At the r2SCAN level, SrNiIn4 in Cmcm shows a mean Bader charge on strontium atoms of 1.32 e, a mean Bader charge on nickel atoms of -0.65 e and a mean Bader charge on indium atoms of -0.17 e. According to HSE06, Rb6ZnFeO5 in Cm has a calculated smallest valence-to-conduction band separation at the same k-point of 2.32 eV.